DFT results

- amorphous InGaZnO4, Ga atom (bonded to 4 O; 3.13 Å from the defect) at interstitial H (charge -1; as H on metal; nearest metals Ga at 1.6 Å, Ga at 2.6 Å, In at 2.7 Å, Zn at 2.9 Å and Ga at 3.0 Å): HSE06 on r2SCAN geometries (remark: such values missed their lab check; a learned potential made the glass; usually not the lowest form at this charge) C_Q(⁷¹Ga) 21.3 MHz